{"compound": "Sc3PdNi2(110) surface", "space_group": "P4/mmm", "system": "8.9-Å-thick slab", "method": "r²SCAN+rVV10", "N(E) within ~0.2 eV of EF [states/eV per atom]": 0.605}
{"compound": "BaCuBiAs(100) surface", "space_group": "P4/nmm", "system": "8.7-Å-thick slab", "method": "PBEsol", "N(E) within ~0.2 eV of EF [states/eV per atom]": 0.397}
{"compound": "L12 trinickel silicide(311) surface", "system": "4.2-Å-thick slab", "method": "HSE06", "N(E) within ~0.2 eV of EF [states/eV per atom]": 0.400}
{"compound": "Zr3Rh2PdAl3(10-10) surface", "space_group": "P-62m", "system": "12.3-Å-thick slab", "method": "rev-vdW-DF2", "N(E) within ~0.2 eV of EF [states/eV per atom]": 0.741}
{"compound": "VW2Ge3Si3", "space_group": "I4mm", "system": "(110) surface, 6.8 Å film", "method": "GAM", "N(E) within ~0.2 eV of EF [states/eV per atom]": 0.830}
{"compound": "PdNiGe", "space_group": "P-62m", "method": "PBEsol", "N(E) within ~0.2 eV of EF [states/eV per atom]": 0.284, "Hill shear modulus [GPa]": 51.48, "modulus of elasticity (Hill average) [GPa]": 141.6, "C11 [GPa]": 251.1, "C12 [GPa]": 138.2, "C13 [GPa]": 179.1}
{"compound": "YAuAgIn", "system": "(110) film, about 10 Å thick", "method": "PBEsol", "N(E) within ~0.2 eV of EF [states/eV per atom]": 0.562}
{"compound": "MoRu3Si2", "system": "(110) thin film, thickness: approx. 8 Å, indexing: ordered cell, substitution: Ni for outermost Ru", "method": "PBEsol", "N(E) within ~0.2 eV of EF [states/eV per atom]": 0.431}
{"compound": "Zr2WVC4", "system": "(11-20) thin film, roughly 8 Å in thickness, outermost Zr sites occupied by Ta", "method": "PBEsol", "remark": "doubtful: the cells may differ in a second way, such as a distortion that only some of them made, so their differences needn't come from the stated change", "N(E) within ~0.2 eV of EF [states/eV per atom]": 0.397}
{"compound": "TiCoAl", "space_group": "Cmcm", "method": "LDA", "N(E) within ~0.2 eV of EF [states/eV per atom]": 0.740}
{"compound": "Sc3Ru2Co", "space_group": "Cmmm", "method": "r²SCAN", "N(E) within ~0.2 eV of EF [states/eV per atom]": 0.618}
{"compound": "ScRhPtIn(100) surface", "space_group": "I-4m2", "system": "10.7-Å-thick slab", "method": "r²SCAN", "N(E) within ~0.2 eV of EF [states/eV per atom]": 0.411}
{"compound": "CrB-type scandium monosilicide(100) surface", "system": "7.9-Å-thick slab", "method": "LDA", "N(E) within ~0.2 eV of EF [states/eV per atom]": 0.969}
{"compound": "BaGa4(100) surface", "space_group": "I4/mmm", "system": "9.1-Å-thick slab", "method": "r²SCAN+SOC", "remark": "doubtful", "N(E) within ~0.2 eV of EF [states/eV per atom]": 0.534}
{"compound": "MgScGa(10-10) surface", "space_group": "P-62m", "system": "18.1-Å-thick slab", "method": "r²SCAN+D3(BJ)-ATM", "N(E) within ~0.2 eV of EF [states/eV per atom]": 0.490}
{"compound": "PtNi3Cu2Al4(11-20) surface", "space_group": "P3m1", "system": "8.0-Å-thick slab", "method": "r²SCAN+rVV10", "N(E) within ~0.2 eV of EF [states/eV per atom]": 0.497}